First-principles data

non-crystalline InGaZnO4 formed by cooling at 3 kelvin per picosecond, O atom (of a hydroxyl; neighbours Ga at 1.84 Å (which has 4 O), In at 2.12 Å (5 O); H at 1.004 Å; 1.0 Å from the defect) at interstitial H (charge +1; as a hydroxyl; nearest metals Ga at 2.4 Å, In at 2.6 Å, Zn at 2.7 Å, Zn at 2.7 Å and Ga at 2.9 Å), broadening = 1 eV, energy calibrated to expt. ZnO peak
functional: r2SCAN with half a core hole
remark: such values missed their lab check; a learned potential made the glass
oxygen K-edge XAS onset (0.25 Mb cross-section threshold): 533.59 eV
center of mass of the O K-edge XAS spectrum between 528 and 548 eV: 540.33 eV
E_peak (O K-edge XAS, peak 1 of 2): 537.2 eV
absorption peak position E_peak at the O K edge (peak 2 of 2): 541.4 eV

amorphous oxide of In and Ga in the atomic ratio 1:5, O atom (of a hydroxyl; neighbours Ga at 1.89 Å (which has 4 O), Ga at 2.03 Å (6 O); H at 0.974 Å; 0.97 Å from the defect) at interstitial H (charge +1; as a hydroxyl; nearest metals Ga at 2.3 Å, Ga at 2.5 Å, Ga at 2.5 Å, Ga at 2.7 Å and Ga at 3.2 Å), broadening = 1 eV, energy calibrated to expt. ZnO peak
functional: LAK with a full core hole on r2SCAN geometries
remark: such values missed their lab check; a learned potential made the glass
oxygen K-edge XAS onset (0.25 Mb cross-section threshold): 534.14 eV
center of mass of the O K-edge XAS spectrum between 528 and 548 eV: 539.58 eV
E_peak (O K-edge XAS, peak 1 of 3): 536.0 eV
absorption peak position E_peak at the O K edge (peak 2 of 3): 540.6 eV
O K-edge XAS peak energy E_peak (3rd of 3): 543.7 eV

amorphous In-Zn oxide (In:Zn = 1:1), O atom (neighbours In at 2.02 Å (which has 5 O), In at 2.05 Å (5 O), Zn at 2.09 Å (5 O), Zn at 2.33 Å (5 O); 2.54 Å from the defect) at an O vacancy (charge +2; the missing O was bonded to 3 In and 1 Zn; nearest metals Zn at 1.8 Å, In at 2.5 Å, In at 2.7 Å, In at 2.7 Å and Zn at 3.0 Å), 1 eV broadening, energy scale calibrated to ZnO's measured peak
functional: r2SCAN with half a core hole
remark: such values missed their lab check; a learned potential made the glass; includes a lasting rearrangement of the glass
oxygen K-edge XAS onset (0.25 Mb cross-section threshold): 531.30 eV
center of mass of the O K-edge XAS spectrum between 528 and 548 eV: 538.69 eV
E_peak (O K-edge XAS, peak 1 of 4): 533.0 eV
absorption peak position E_peak at the O K edge (peak 2 of 4): 536.3 eV
O K-edge XAS peak energy E_peak (3rd of 4): 540.4 eV
energy of the 4th of 4 peaks in the oxygen K-edge X-ray absorption spectrum: 545.8 eV

amorphous multicomponent oxide with In, Ga and Zn cations in a mole ratio of 3:1:1, O atom (of a hydroxyl; neighbours Zn at 2.02 Å (which has 4 O), In at 2.19 Å (6 O), In at 2.35 Å (6 O); H at 0.990 Å; 0.99 Å from the defect) at interstitial H (charge +1; as a hydroxyl; nearest metals Zn at 2.3 Å, In at 2.6 Å, In at 2.6 Å, In at 2.6 Å and In at 3.0 Å), broadening = 1 eV, energy calibrated to expt. ZnO peak
functional: r2SCAN with half a core hole
remark: such values missed their lab check; a learned potential made the glass; the structure isn't a minimum in HSE06; includes a lasting rearrangement of the glass
oxygen K-edge XAS onset (0.25 Mb cross-section threshold): 533.41 eV
center of mass of the O K-edge XAS spectrum between 528 and 548 eV: 539.81 eV
E_peak (O K-edge XAS, peak 1 of 2): 536.4 eV
absorption peak position E_peak at the O K edge (peak 2 of 2): 539.7 eV

amorphous multicomponent oxide with In, Ga and Zn cations in a mole ratio of 10:1:1, O atom (neighbours In at 2.06 Å (which has 5 O), In at 2.11 Å (5 O), In at 2.15 Å (5 O)), defect-free, melt-quenched sample 5, broadened by 1 eV, energy scale aligned to the experimental peak of ZnO
functional: r2SCAN with a full core hole
remark: such values missed their lab check; a learned potential made the glass
oxygen K-edge XAS onset (0.25 Mb cross-section threshold): 530.98 eV
center of mass of the O K-edge XAS spectrum between 528 and 548 eV: 538.38 eV
E_peak (O K-edge XAS, peak 1 of 3): 533.5 eV
absorption peak position E_peak at the O K edge (peak 2 of 3): 538.3 eV
O K-edge XAS peak energy E_peak (3rd of 3): 542.4 eV

amorphous multicomponent oxide with In, Ga and Zn cations in a mole ratio of 1:3:2, O atom (neighbours Ga at 1.82 Å (which has 4 O), Zn at 1.94 Å (4 O), In at 2.08 Å (5 O)), defect-free, melt-quenched sample 5, broadened by 1 eV, energy scale aligned to the experimental peak of ZnO
functional: r2SCAN with a full core hole
remark: such values missed their lab check; a learned potential made the glass
oxygen K-edge XAS onset (0.25 Mb cross-section threshold): 532.10 eV
center of mass of the O K-edge XAS spectrum between 528 and 548 eV: 538.48 eV
O K-edge XAS peak position (only peak): 535.3 eV

amorphous oxide of Ga and Zn in the atomic ratio 5:1, O atom (neighbours Ga at 1.81 Å (which has 4 O), Ga at 1.91 Å (3 O), Zn at 1.94 Å (4 O); 3.16 Å from the defect) at an O vacancy (charge 0; the missing O was bonded to 3 Ga; nearest metals Ga at 1.6 Å, Ga at 1.6 Å, Ga at 2.9 Å, Zn at 3.7 Å and Ga at 3.7 Å), broadening = 1 eV, energy calibrated to expt. ZnO peak
functional: r2SCAN with half a core hole
remark: such values missed their lab check; a learned potential made the glass
oxygen K-edge XAS onset (0.25 Mb cross-section threshold): 532.44 eV
center of mass of the O K-edge XAS spectrum between 528 and 548 eV: 539.18 eV
E_peak (O K-edge XAS, peak 1 of 2): 535.5 eV
absorption peak position E_peak at the O K edge (peak 2 of 2): 538.6 eV

amorphous multicomponent oxide with In, Ga and Zn cations in a mole ratio of 1:1:2, O atom (neighbours Ga at 1.87 Å (which has 4 O), Zn at 2.06 Å (5 O), In at 2.08 Å (5 O), Zn at 2.31 Å (5 O)), defect-free, melt-quenched sample 8, broadened by 1 eV, energy scale aligned to the experimental peak of ZnO
functional: LAK with a full core hole on r2SCAN geometries
remark: such values missed their lab check; a learned potential made the glass
oxygen K-edge XAS onset (0.25 Mb cross-section threshold): 531.66 eV
center of mass of the O K-edge XAS spectrum between 528 and 548 eV: 538.40 eV
E_peak (O K-edge XAS, peak 1 of 3): 533.0 eV
absorption peak position E_peak at the O K edge (peak 2 of 3): 536.8 eV
O K-edge XAS peak energy E_peak (3rd of 3): 545.9 eV